DFT results

Within CCSD(T)//ωB97X-D3(BJ), gaseous Me2CO (name: acetone) is found to have an ionisation energy (vertical) of 9.81 eV and a first adiabatic ionization energy of 9.68 eV.